At the HSE06 (partly with r2SCAN force constants) + T-matrix and Boltzmann transport level, a F_i center in β-Ga2O3 (1E20 defects/cm3, charge -1 each, free-carrier scattering off, lattice constants b < c < a) (remark: the same calculation in r2SCAN missed its lab check on dopants that give free carriers; the defect's scattering is probably a little low) shows a lattice thermal conductivity κ_lat in the [100] direction at room temperature of 11.0 W/m·K, a κL along b at room temperature of 17.0 W/m·K and a κ_lat normal to the ab plane at room temperature of 14.9 W/m·K.
At the r2SCAN + T-matrix and Boltzmann transport level, a Co_C center in 4H-SiC (P63mc, No. 186) (4H, C(k) site, q = -1, off-center Co (vacancy-interstitial-like), no phonon-carrier scattering, n_def = 1×10²⁰ cm⁻³, orientational average) (remark: this method missed its lab check on dopants that give free carriers; the defect's scattering is probably a little low) shows a lattice thermal conductivity κL at room temperature including only the force-constant perturbation of the defect of 171 W/m·K.
According to r2SCAN + T-matrix and Boltzmann transport, a B_C center in cubic diamond (C) (net charge -1 per defect, number density 1 x 10^20/cm^3, scattering by free charge carriers excluded) (remark: this method missed its lab check on dopants that give free carriers) has a lattice thermal conductivity κL at room temperature in the mass-only approximation for defect scattering of 2310 W/m·K and a lattice thermal conductivity κL at room temperature including only the force-constant perturbation of the defect of 2030 W/m·K.
According to r2SCAN + T-matrix and Boltzmann transport, an In_Be center in wurtzite BeO (net charge -1 per defect, number density 1 x 10^20/cm^3, scattering by free charge carriers excluded) (remark: this method missed its lab check on dopants that give free carriers; the defect's scattering is probably a little low) has a 300 K lattice thermal conductivity k⊥c of 96.8 W/m·K and a κph(300 K) along c of 106 W/m·K.
At the r2SCAN + T-matrix and Boltzmann transport level, an O_i center in zinc blende InP (F-43m, No. 216) (neutral charge state) (remark: this method missed its lab check; rough, as an atom is too loosely held to be harmonic) shows a 300 K lattice thermal conductivity at a defect density of 1E17 cm-3 of 63.9 W/m·K, a κL at room temperature with 1 × 10¹⁸ defects/cm³ of 61.7 W/m·K, a lattice thermal conductivity (LTC) with 1 × 10^19 defects/cm^3 at room temperature of 49.1 W/m·K, a lattice thermal conductivity (LTC) with 1 × 10^20 defects/cm^3 at room temperature of 25.0 W/m·K and a κph (T = 300 K, n_def = 1 × 10²¹ cm⁻³) of 10.3 W/m·K.
At the r2SCAN + T-matrix and Boltzmann transport level, a Ni_i center in BN (F-43m, No. 216) (neutral charge state) (remark: this method missed its lab check; rough, as it's largely extrapolated to long waves; rough, as a distortion around the defect is nearly unstable) shows a κph (T = 300 K, n_def = 1 × 10²¹ cm⁻³) of 35.2 W/m·K.
According to HSE06 (partly with r2SCAN force constants) + T-matrix and Boltzmann transport, a Bi_Ge center in diamond-cubic Ge (Fd-3m, No. 227) (net charge +1 per defect, number density 1 x 10^20/cm^3, scattering by free charge carriers excluded) (remark: the same calculation in r2SCAN missed its lab check on dopants that give free carriers) has a lattice contribution to thermal conductivity at room temperature including boundary scattering with Lb = 20 nm of 7.01 W/m·K, a lattice contribution to thermal conductivity at room temperature including boundary scattering with Lb = 100 nm of 13.4 W/m·K and a lattice contribution to thermal conductivity at room temperature including boundary scattering with Lb = 1000 nm of 21.7 W/m·K.
According to r2SCAN + T-matrix and Boltzmann transport, an Ag_Al center in α-Al2O3 (R-3c, No. 167) (charge state -2, off-center Ag, free-carrier scattering neglected, defect concentration 1×10²⁰ cm⁻³, directionally averaged) (remark: this method missed its lab check on dopants that give free carriers; the defect's scattering is probably a little low; may not be converged in the phonon mesh) has a lattice contribution to thermal conductivity at room temperature including boundary scattering with Lb = 20 nm of 10.4 W/m·K, a lattice contribution to thermal conductivity at room temperature including boundary scattering with Lb = 100 nm of 15.6 W/m·K and a lattice contribution to thermal conductivity at room temperature including boundary scattering with Lb = 1000 nm of 21.5 W/m·K.
According to PBEsol (partly with r2SCAN force constants) + T-matrix and Boltzmann transport, an As_i center in B1 MgO (net charge +3 per defect, number density 1 x 10^20/cm^3, scattering by free charge carriers excluded) (remark: the same calculation in r2SCAN missed its lab check on dopants that give free carriers; the defect's scattering is probably a little low) has a LTC at room temperature with the defect modelled as massless and altering only the interatomic force constants of 30.3 W/m·K.
According to PBEsol (partly with r2SCAN force constants) + T-matrix and Boltzmann transport, a vacancy on the O sublattice of monoclinic ZrO2 (fourfold-coordinated O site, +2 charge state, free-carrier scattering neglected, directionally averaged) (remark: the same calculation in r2SCAN missed its lab check on dopants that give free carriers; the defect's scattering is probably a little low; the host's anharmonic force constants fit less well than usual; a lower structure may have been missed; this charge state may not be the stable one) has a 300 K lattice thermal conductivity at a defect density of 1E17 cm-3 of 10.7 W/m·K, a κL at room temperature with 1 × 10¹⁸ defects/cm³ of 10.7 W/m·K, a lattice thermal conductivity (LTC) with 1 × 10^19 defects/cm^3 at room temperature of 10.5 W/m·K, a lattice thermal conductivity (LTC) with 1 × 10^20 defects/cm^3 at room temperature of 8.94 W/m·K and a κph (T = 300 K, n_def = 1 × 10²¹ cm⁻³) of 5.13 W/m·K.
According to PBEsol (partly with r2SCAN force constants) + T-matrix and Boltzmann transport, a H_N center in beta-Si3N4 (P63/m, No. 176) (site: N 2c (3-fold axis), charge state: +2, 1E20 defects/cc, w/o free-carrier scattering) (remark: the same calculation in r2SCAN missed its lab check on dopants that give free carriers; the defect's scattering is probably a little low; this method makes the pure crystal's conductivity far too high; rough, as a distortion around the defect is nearly unstable) has a 300 K lattice thermal conductivity k⊥c of 58.2 W/m·K and a κph(300 K) along c of 123 W/m·K.
At the r2SCAN + T-matrix and Boltzmann transport level, a Li_i center in zinc blende GeSi (ordered approximant, net defect charge +1 e, 1×10²⁶ defects/m³, e-ph scattering omitted) (remark: this method missed its lab check on dopants that give free carriers; the real, disordered material conducts heat much less well) shows a LTC at room temperature with the defect modelled as massless and altering only the interatomic force constants of 106 W/m·K.
At the PBEsol (partly with r2SCAN force constants) + T-matrix and Boltzmann transport level, a N_i center in ZB GaAs (net charge -1 per defect, number density 1 x 10^20/cm^3, scattering by free charge carriers excluded) (remark: the same calculation in r2SCAN missed its lab check on dopants that give free carriers; the defect's scattering is probably a little low; from a small supercell, whose images affect the defect strongly; rough, as it relaxed to another structure than r2SCAN's; that move may be an artifact of one k-point; rough, as its distortion may be an artifact of one k-point) shows a LTC at room temperature with the defect modelled as massless and altering only the interatomic force constants of 17.7 W/m·K.
According to PBEsol (partly with r2SCAN force constants) + T-matrix and Boltzmann transport, a Fe_Al center in w-AlN (neutral charge state, spin moment 5 μB, defect density 1×10²⁰ cm⁻³, orientationally averaged) (remark: the same calculation in r2SCAN missed its lab check; leaves out scattering by the defect's spin or reorientation) has a lattice contribution to thermal conductivity at room temperature including boundary scattering with Lb = 20 nm of 29.4 W/m·K, a lattice contribution to thermal conductivity at room temperature including boundary scattering with Lb = 100 nm of 63.2 W/m·K and a lattice contribution to thermal conductivity at room temperature including boundary scattering with Lb = 1000 nm of 112 W/m·K.
According to HSE06 (partly with r2SCAN force constants) + T-matrix and Boltzmann transport, a Ta_Si center in Si-I (+1 charge state, Ta displaced from the lattice site on relaxation, without phonon–carrier scattering) (remark: the same calculation in r2SCAN missed its lab check on dopants that give free carriers; rough, as it's largely extrapolated to long waves; from a small supercell, whose images affect the defect strongly) has a κph (T = 300 K, n_def = 1 × 10²¹ cm⁻³) of 14.4 W/m·K.
According to r2SCAN + T-matrix and Boltzmann transport, a Hf_Ga center in ZnInGaO4 (R3m, No. 160) (ordered cell, q = +1, no phonon-electron scattering, isotropic average) (remark: this method missed its lab check on dopants that give free carriers; the defect's scattering is probably a little low; the real, disordered material conducts heat much less well) has a 300 K lattice thermal conductivity at a defect density of 1E17 cm-3 of 24.8 W/m·K, a κL at room temperature with 1 × 10¹⁸ defects/cm³ of 24.7 W/m·K, a lattice thermal conductivity (LTC) with 1 × 10^19 defects/cm^3 at room temperature of 24.2 W/m·K, a lattice thermal conductivity (LTC) with 1 × 10^20 defects/cm^3 at room temperature of 21.0 W/m·K and a κph (T = 300 K, n_def = 1 × 10²¹ cm⁻³) of 12.5 W/m·K.
At the r2SCAN + T-matrix and Boltzmann transport level, a Si_i center in cubic InAs (F-43m, No. 216) (net charge +2 per defect, number density 1 x 10^20/cm^3, scattering by free charge carriers excluded) (remark: this method missed its lab check on dopants that give free carriers; the defect's scattering is probably a little low; the host's gap nearly or wholly closes in this functional) shows a LTC at room temperature with the defect modelled as massless and altering only the interatomic force constants of 15.7 W/m·K.
According to r2SCAN + T-matrix and Boltzmann transport, Rh on Ga's site in wurtzite GaN (P63mc) (charge +2, no free-carrier scattering, 1e20 defects/cm³, averaged over directions) (remark: this method missed its lab check on dopants that give free carriers) has a lattice thermal conductivity κL at room temperature in the mass-only approximation for defect scattering of 190 W/m·K.
At the HSE06 (partly with r2SCAN force constants) + T-matrix and Boltzmann transport level, a W_Ga center in 3C-GaP (defect density 1e20 cm-3, +1 charge state, 2 unpaired spins, electron-phonon scattering not included) (remark: the same calculation in r2SCAN missed its lab check on dopants that give free carriers; the defect's scattering is probably a little low; leaves out scattering by the defect's spin or reorientation; from a small supercell, whose images affect the defect strongly) shows a lattice contribution to thermal conductivity at room temperature including boundary scattering with Lb = 20 nm of 6.13 W/m·K, a lattice contribution to thermal conductivity at room temperature including boundary scattering with Lb = 100 nm of 12.3 W/m·K and a lattice contribution to thermal conductivity at room temperature including boundary scattering with Lb = 1000 nm of 21.7 W/m·K.
According to PBEsol (partly with r2SCAN force constants) + T-matrix and Boltzmann transport, a La_Hf center in m-HfO2 (charge state -1, free-carrier scattering neglected, defect concentration 1 × 10²⁰ cm⁻³, directionally averaged) (remark: the same calculation in r2SCAN missed its lab check on dopants that give free carriers; the host's anharmonic force constants fit less well than usual) has a lattice thermal conductivity κL at room temperature in the mass-only approximation for defect scattering of 13.0 W/m·K.
At the PBEsol (partly with r2SCAN force constants) + T-matrix and Boltzmann transport level, P on In's site in wurtzite InN (P63mc) (charge +2, no free-carrier scattering, averaged over directions) (remark: the same calculation in r2SCAN missed its lab check on dopants that give free carriers; the defect's scattering is probably a little low; the host's gap nearly or wholly closes in this functional) shows a 300 K lattice thermal conductivity at a defect density of 1E17 cm-3 of 112 W/m·K, a κL at room temperature with 1 × 10¹⁸ defects/cm³ of 109 W/m·K, a lattice thermal conductivity (LTC) with 1 × 10^19 defects/cm^3 at room temperature of 92.6 W/m·K, a lattice thermal conductivity (LTC) with 1 × 10^20 defects/cm^3 at room temperature of 53.9 W/m·K and a κph (T = 300 K, n_def = 1 × 10²¹ cm⁻³) of 21.3 W/m·K.
At the PBEsol (partly with r2SCAN force constants) + T-matrix and Boltzmann transport level, a Cd_Zn center in B4 ZnO (N_defect = 1E+20 cm-3, zero defect charge) (remark: the same calculation in r2SCAN missed its lab check) shows a 300 K lattice thermal conductivity k⊥c of 31.7 W/m·K and a κph(300 K) along c of 35.5 W/m·K.
At the r2SCAN + T-matrix and Boltzmann transport level, Na on Sn's site in rutile SnO2 (P42/mnm) (charge -3, no free-carrier scattering, 1e20 defects/cm³, averaged over directions) (remark: this method missed its lab check on dopants that give free carriers; the defect's scattering is probably a little low; the change in the bonds probably reaches beyond the atoms calculated) shows a lattice contribution to thermal conductivity at room temperature including boundary scattering with Lb = 20 nm of 9.41 W/m·K, a lattice contribution to thermal conductivity at room temperature including boundary scattering with Lb = 100 nm of 16.4 W/m·K and a lattice contribution to thermal conductivity at room temperature including boundary scattering with Lb = 1000 nm of 25.4 W/m·K.
At the r2SCAN + T-matrix and Boltzmann transport level, an O_P center in zinc blende AlP (+1 charge state, O displaced from the lattice site on relaxation, without phonon–carrier scattering) (remark: this method missed its lab check on dopants that give free carriers; the defect's scattering is probably a little low) shows a 300 K lattice thermal conductivity at a defect density of 1E17 cm-3 of 106 W/m·K, a κL at room temperature with 1 × 10¹⁸ defects/cm³ of 104 W/m·K, a lattice thermal conductivity (LTC) with 1 × 10^19 defects/cm^3 at room temperature of 91.6 W/m·K, a lattice thermal conductivity (LTC) with 1 × 10^20 defects/cm^3 at room temperature of 50.9 W/m·K and a κph (T = 300 K, n_def = 1 × 10²¹ cm⁻³) of 18.9 W/m·K.